DFT results

Calculations on Sc4GaS3 in I4/mmm with r2SCAN+rVV10 yield a modulus of rigidity (G) of 64 GPa and a tensile modulus of 158 GPa.
Calculations on PbSb2O6-type CaSb2O6 in P-31m with r²SCAN yield an elongation of the Wulff shape of 1, an equilibrium morphology flatness of 1.43, a fraction of the Wulff shape covered by the predominant {hkl} family of 84 %, a Wulff-averaged surface energy of 1.06 J m⁻², a formation energy ΔEf for a 5 nm crystallite of -1.952 eV atom⁻¹ and a particle sphericity from the Wulff construction of 0.89.
With r2SCAN+D4, we obtain for SeF6 in R-3 an average volume per atom of 13 A^3/atom.
Calculations on Ba2As2O7 in P-1 with r²SCAN yield an average volume per atom of 17 A^3/atom.